Q: What does DFT (PBEsol) give for Co3Pt2 [R-3m, No. 166]?
A: The volume is 13 Å3/atom.

Q: What does DFT (r2SCAN) give for TaAlB [Cmcm]?
A: The ρ_calc is 9.732 g/cm^3, the mean distance to the closest neighbouring atom is 2.227 Å, the lattice parameter a is 3.319 Å, the unit cell dimension b is 14.58 Å, the cell parameter along the c axis is 3.085 Å and the mean bond length between the Ta site and its 6 nearest neighbours is 2.417 Å.

Task: estimate the hybrid DFT (HSE06) result for LaNi3Rh2 [Cmmm, No. 65].
Answer: calculated E_gap 0.0 eV

Task: estimate the Stillinger-Weber (force field) result for HgTe5Zn4 [R3m, No. 160] (at 0.5 GPa).
Answer: volume 29 Å3/atom

Task: estimate the SevenNet-0 (machine-learned potential) result for Co2NbRu4Ta [I4/mmm, No. 139] (remark: without LO-TO splitting).
Answer: highest phonon wavenumber at q = 0 (without LO–TO splitting) 211 cm^-1

Task: estimate the DFT (PBEsol) result for Al2C4Mo3V3 [P3m1, No. 156] (on the lattice of Ta3Mo3Al2C4).
Answer: ρab (phonon-limited, 300 K) 60.38 μΩ·cm, phonon contribution to the c-axis resistivity at 300 K 577.9 μΩ·cm, λep 0.803 and mean free path of electrons at 300 K 1.658 nm

Task: estimate the r2SCAN+D3(BJ) result for Ba4AgAs [P2/m].
Answer: softest optical mode frequency at q = 0 (negative if unstable) 31.17 cm^-1

Task: estimate the DFT (r2SCAN) result for YRuCu [Imma].
Answer: volume 17 Å3/atom